Simulation summary

Task: estimate the r²SCAN result for the (001) surface of Y2PdAl8 [P4/mmm] (ending in 2 Al over Y and, on the other side, ending in Y over Al).
Answer: mean surface energy γ 1.22 J m-2 and tensile surface stress averaged over both faces and all in-plane directions 1.9 N/m

Q: What does r²SCAN give for the (100) surface of Ca2Zn3Ga4Ge [P-4m2] (ending in CaZn2Ga2 over CaZnGa2Ge and, on the other side, ending in CaZnGa2Ge over CaZn2Ga2)?
A: The mean surface energy γ is 0.86 J m-2 and the tensile surface stress averaged over both faces and all in-plane directions is 2.0 N/m.

Q: What does r²SCAN give for the (001) surface of Fe₅B₆ [Cmmm, No. 65] (top layer Fe₃B₂, then Fe₂B₄ and, on the other side, top layer Fe₂B₄, then Fe₃B₂)?
A: The mean surface energy γ is 2.75 J m-2 and the tensile surface stress averaged over both faces and all in-plane directions is 1.4 N/m.

Task: estimate the r2SCAN+rVV10 result for the (010) surface of MgCd₂Te₃ [Cc, No. 9] (top layer MgCdTe₂, then MgCdTe₂ and, on the other side, top layer Cd₂Te₂, then MgCdTe₂).
Answer: mean surface energy γ 0.40 J m-2 and tensile surface stress averaged over both faces and all in-plane directions 0.2 N/m

Task: estimate the r²SCAN result for the (001) surface of YCo₂Ge₂ [I4/mmm, No. 139] (top layer Ge, then 2 Co and, on the other side, top layer Y, then Ge).
Answer: mean surface energy γ 1.45 J m-2 and tensile surface stress averaged over both faces and all in-plane directions 0.3 N/m

Task: estimate the r²SCAN result for the (110) surface of tetragonal SrRuO₃ [I4/mcm, No. 140] (top layer Sr₂O₂, then O and, on the other side, top layer O, then Ru₂O₂).
Answer: mean surface energy γ 1.33 J m-2 and tensile surface stress averaged over both faces and all in-plane directions 2.0 N/m

Q: What does r2SCAN+rVV10 give for the (001) surface of CdIn₂SnAs₄ [I4̄2m, No. 121] (top layer CdSn, then 2 As and, on the other side, top layer 2 As, then 2 In)?
A: The mean surface energy γ is 0.86 J m-2 and the tensile surface stress averaged over both faces and all in-plane directions is 0.7 N/m.

Task: estimate the r²SCAN result for the (001) surface of SrMgAu₂Ga [I4̄m2, No. 119] (top layer Sr, then Au and, on the other side, top layer Au, then MgGa).
Answer: mean surface energy γ 0.98 J m-2 and tensile surface stress averaged over both faces and all in-plane directions 0.2 N/m

Q: What does r²SCAN give for the (111) surface of MnV₄Se₈ [F4̄3m, No. 216] (top layer V, then 3 Se and, on the other side, top layer Mn, then Se)?
A: The mean surface energy γ is 0.61 J m-2 and the tensile surface stress averaged over both faces and all in-plane directions is 0.7 N/m.

Q: What does r²SCAN give for the (101) surface of Ti₂CrPt [P4/mmm, No. 123] (top layer Ti, then Pt and, on the other side, top layer Cr, then Ti)?
A: The mean surface energy γ is 2.16 J m-2 and the tensile surface stress averaged over both faces and all in-plane directions is 1.4 N/m.

Task: estimate the r²SCAN result for the (111) surface of Ti₄Ir₂O [Fd3̄m, No. 227] (top layer TiO₃, then 3 Ti and, on the other side, top layer 3 Ti, then 3 Ir).
Answer: mean surface energy γ 2.25 J m-2 and tensile surface stress averaged over both faces and all in-plane directions 1.8 N/m

Task: estimate the r²SCAN result for the (112̄1) surface of TaMnSi [P6̄2m, No. 189] (top layer 2 Si, then 2 Ta and, on the other side, top layer MnSi, then Ta).
Answer: mean surface energy γ 2.31 J m-2 and tensile surface stress averaged over both faces and all in-plane directions 1.7 N/m

Task: estimate the r²SCAN result for the (001) surface of La₂Ag₃InGa₄ [P4̄m2, No. 115] (top layer Ag, then 2 Ga and, on the other side, top layer La, then Ga).
Answer: mean surface energy γ 1.22 J m-2 and tensile surface stress averaged over both faces and all in-plane directions 1.2 N/m

Q: What does r²SCAN give for the (010) surface of olivine Mn₂GeS₄ (top layer S, then Mn and, on the other side, top layer MnGeS₂, then S)?
A: The mean surface energy γ is 0.71 J m-2, the surface LUMO depth below the bulk conduction band minimum is 0.70 eV and the tensile surface stress averaged over both faces and all in-plane directions is 0.5 N/m.

Task: estimate the r²SCAN result for the (110) surface of Sc5Ir4Si10 [P4/mbm] (ending in 2 Sc over 2 Si and, on the other side, ending in 2 Si over ScSi4).
Answer: mean surface energy γ 1.56 J m-2 and tensile surface stress averaged over both faces and all in-plane directions 2.8 N/m

Q: What does r²SCAN give for the (0001) surface of 6H-perovskite Ba₃MgIr₂O₉ (top layer Mg, then BaO₃ and, on the other side, top layer BaO₃, then Ir)?
A: The mean surface energy γ is 1.12 J m-2 and the tensile surface stress averaged over both faces and all in-plane directions is -0.9 N/m.